First-principles data

DFT-PBEsol predicts that Ge substituting for As in BaMn2PAs (I4mm) (1 in 5) has a spin polarization around the Fermi energy of -30.28 %, a net spin magnetic moment per cell of 15.11 μ_B and a largest on-site spin moment of 1.694 μ_B. DFT-PBEsol gives the (100) surface of KFeAs (P4/nmm) (3.8 Å film) (remark: doubtful) a spin polarization around the Fermi energy of -47.66 %. DFT-HSE06 predicts that a neutral Co-on-Pd antisite in Sc4Rh2CoPd (R-3m) (32-atom cell) has a spin polarization around the Fermi energy of 33.61 % and a largest on-site spin moment of 1.723 μ_B. DFT-r2SCAN gives a neutral Sc vacancy (12-fold site) in Sc3CoIn2 (P4/mmm) (24-atom cell) a spin polarization around the Fermi energy of 11.47 %, a net spin magnetic moment per cell of 3.395 μ_B and a largest on-site spin moment of 1.571 μ_B. v2-sregTM predicts that Cd_Al in TiFe2Al (P4/mmm) (25% Cd) (remark: doubtful: the average over energy may be far from the value at the Fermi level itself, and can even change the other way) has a spin polarization around the Fermi energy of -51.24 %. DFT-r2SCAN predicts that Li_Ni (site 2 of 2) in CoNi3Al4 (Pmmm) (1 in 12) has a spin polarization around the Fermi energy of -10.80 % and a largest on-site spin moment of 1.011 μ_B. TPSS predicts that Li6FeCl8 (Fm-3m) has a spin polarization around the Fermi energy of -100 % and a largest on-site spin moment of 3.529 μ_B. DFT-PBEsol gives a (110)-oriented surface of Fe5CoNi4 (P4/mmm) (5.2 Å film) (remark: doubtful) a spin polarization around the Fermi energy of -69.66 %. DFT-HSE06 gives Pd_V in Mg2VO4 (Fd-3m) (1 in 4) a spin polarization around the Fermi energy of -2.86 %, a net spin magnetic moment per cell of 5 μ_B and a largest on-site spin moment of 1.609 μ_B. HSE06+D3(BJ) predicts that Vac_V^{0} (next to 6 S) in W2V2S5Se3 (P3m1) (36-atom cell) (remark: doubtful: the k-mesh, or the interpolation on it, may be too coarse) has a spin polarization around the Fermi energy of 26.68 % and a net spin magnetic moment per cell of 3.572 μ_B. r²SCAN-L predicts that Cu_Ru (site 2 of 5) in Ru5Ni3 (P3m1) (20% Cu) has a spin polarization around the Fermi energy of -19.02 %, a net spin magnetic moment per cell of 1.127 μ_B and a largest on-site spin moment of 0.517 μ_B. rVV10 predicts that a nanosheet of Hf2VS4Te2 (C2/m) (1 layer) has a spin polarization around the Fermi energy of 80.02 % and a largest on-site spin moment of 1.423 μ_B. OFR2 gives a neutral Ca interstitial in Ca6VO8 (I4/mmm) (30-atom cell) a spin polarization around the Fermi energy of 99.99 %, a net spin magnetic moment per cell of 4 μ_B and a largest on-site spin moment of 1.858 μ_B. DFT (LDA) predicts that Co substituting for Ti in B11 TiAu (P4/nmm) (1 in 16) (remark: doubtful: the result may owe much to the strain of another method's geometry) has a spin polarization around the Fermi energy of 0.69 %, a net spin magnetic moment per cell of 1.468 μ_B and a largest on-site spin moment of 1.093 μ_B. DFT-PBEsol predicts that V_Ga^{0} (12-fold site) in ErCoGa5 (P4/mmm) (28-atom cell) has a spin polarization around the Fermi energy of -62.83 % and a largest on-site spin moment of 2.542 μ_B. DFT-PBEsol gives a (001)-oriented slab of TbScGe (about 8 Å thick, with Er for the outermost Tb) a spin polarization around the Fermi energy of -90.05 % and a largest on-site spin moment of 2.411 μ_B. optPBE-vdW gives Ge substituting for Al in Heusler NbCo2Al (Fm-3m) (1 in 8) (remark: doubtful: the average over energy may be far from the value at the Fermi level itself, and can even change the other way) a spin polarization around the Fermi energy of -2.70 %. HISS predicts that a (001)-oriented surface of FeZn2 (Cmcm) (10.5 Å film) (remark: doubtful) has a spin polarization around the Fermi energy of -17.55 %. DFT-PBEsol predicts that Co substituting for Pd (site 1 of 5) in MgHf3Pd12 (P4/mmm) (1 in 24) has a spin polarization around the Fermi energy of -42.45 %, a net spin magnetic moment per cell of 2.531 μ_B and a largest on-site spin moment of 1.871 μ_B. DFT-r2SCAN predicts that a (11-20)-oriented surface of Cr2MoVN4 (P-6m2) (4.1 Å film) (remark: doubtful: the run may have ended in a false, metastable or unconverged electronic or spin state) has a spin polarization around the Fermi energy of 30.70 %. DFT (LDA) gives H_i^{0} in Y2Co4Si3P (P4mm) (40-atom cell) (remark: doubtful: the average over energy may be far from the value at the Fermi level itself, and can even change the other way) a spin polarization around the Fermi energy of 6.01 %. DFT-PBEsol gives EuZn2 (Imma) a spin polarization around the Fermi energy of 69.34 % and a largest on-site spin moment of 6.790 μ_B. LDA+U predicts that a (100)-oriented surface of TmFe2Si2 (I4/mmm) (3.9 Å film) has a spin polarization around the Fermi energy of -47.85 % and a largest on-site spin moment of 1.375 μ_B. DFT-r2SCAN predicts that a (11-20)-oriented surface of Co2Pd2Ni3 (R3m) (3.9 Å film) (remark: doubtful) has a spin polarization around the Fermi energy of -68.48 %. HSEsol predicts that a (110)-oriented surface of Y2CoZn (P4/mmm) (7.2 Å film) has a spin polarization around the Fermi energy of -12.33 % and a largest on-site spin moment of 1.713 μ_B. DFT-r2SCAN predicts that CeRh2Ge2 (I4/mmm) (remark: doubtful) has a spin polarization around the Fermi energy of 31.57 % and a largest on-site spin moment of 0.801 μ_B. Experiment gives it an ordered moment of 2.15 μB (for Ce). DFT-PBEsol predicts that the (110) surface of Fe3Co2 (P4/mmm) (4.0 Å film) (remark: doubtful) has a spin polarization around the Fermi energy of -46.65 %. DFT-r2SCAN predicts that Ba3Cr2O8 (R-3m) has a spin polarization around the Fermi energy of 100 % and a largest on-site spin moment of 0.851 μ_B. r²SCAN+rVV10 gives a (110)-oriented surface of MnAu2Zn (Fm-3m) (8.9 Å film) (remark: doubtful) a spin polarization around the Fermi energy of -6.73 %. DFT-PBEsol gives a (001)-oriented slab of BaMgAg (about 9 Å thick (on the ordered crystal's own axes), with Eu for the outermost Ba) a spin polarization around the Fermi energy of 13.89 % and a largest on-site spin moment of 6.952 μ_B. HISS predicts that a (110)-oriented surface of EuHg (Pm-3m) (8.1 Å film) has a spin polarization around the Fermi energy of -2.76 % and a largest on-site spin moment of 7.056 μ_B. DFT-r2SCAN gives a (11-20)-oriented surface of Co5Cu (P-6m2) (3.7 Å film) (remark: doubtful) a spin polarization around the Fermi energy of -73.19 %.